Computed values

At the DFT-PBEsol level, Zn diffusion along the coincidence interface of Cu(111) with Ti(0001) (4:3 surface unit cells, twist angle 30°, in-plane strain in Ti of -0.6% and -0.6%) (remark: the same calculation in r2SCAN missed its lab check; an idealized interface) shows a migration energy of the Zn–vacancy pair on Cu sites along [-101] of 0.77 eV and a migration energy of the Zn–vacancy pair on Cu sites along [1-21] of 0.77 eV.